First-principles data

[DFT (PBEsol)] barium magnesium calcium selenide Ba2MgCaSe4 (space group P2/m, No. 10): static dielectric constant = 16.6